Simulation summary

PET-OMat-S (machine-learned potential) predicts that NiIrWV (Pmmm) has a lowest optical phonon at the zone centre (negative if imaginary) of 121.4 cm⁻¹.
DFT-PBEsol gives SnMgPb2Te4 (P4mm) (lattice parameters set to Pb2CdSnTe4 values) (remark: without LO-TO splitting) a top optical phonon of 191 cm⁻¹.
DFT (LDA) gives Sr3As2 (P-3m1) an elastic constant C33 of 43.88 GPa, an elastic constant C44 of 29.59 GPa, a Poisson's ratio (Hill average) of 0.291, a longitudinal speed of sound in a polycrystal of 3.867 km/s, a transverse speed of sound in a polycrystal of 2.100 km/s and an elastic Debye temperature of 223.7 K.
TM gives Si3C (P-3m1) a volume of 14 Å³ per atom.
DFT-PBEsol predicts that Al3YN4 (Pmm2) has a volume of 12 Å³ per atom.
DFT (r2SCAN) predicts that TaTi3N2 (Imm2) has a density of 7.637 g/cm³, a mean distance to the nearest neighbour of 2.052 Å, a lattice constant a of 4.112 Å, a lattice constant b of 4.256 Å, a lattice constant c of 8.760 Å and a mean distance from the Ta site to its 3 nearest neighbours of 2.116 Å.
PET-OMat-S (machine-learned potential) predicts that PbNaSeCl (R3m) has a bulk modulus of 25 GPa.
DFT (LDA) gives CuRhZrMg (F-43m) a volume of 16 Å³ per atom.
r2SCAN+D3(BJ) predicts that Sr2As2O2TeSe2 (C2/m) has a hole mass (harmonic mean over directions) of 0.264 m_e.
DFT (r2SCAN) gives IrSb3 (Im-3) (under biaxial strain of -2.4% in the (111) plane, other dimensions fixed) an energy relative to the unstrained cell of 24.98 meV/atom and a mean in-plane stress, positive in tension of -6.968 GPa.
hybrid DFT (HSE06) gives CuPtAg (P4/nmm) an elastic constant C33 of 152.0 GPa, an elastic constant C44 of 78.04 GPa, a Poisson's ratio (Hill average) of 0.383, a longitudinal speed of sound in a polycrystal of 3.777 km/s, a transverse speed of sound in a polycrystal of 1.645 km/s and an elastic Debye temperature of 225.3 K.
r2SCAN+D3(BJ) predicts that AlLiS2 (P-4m2) has a volume of 19 Å³ per atom.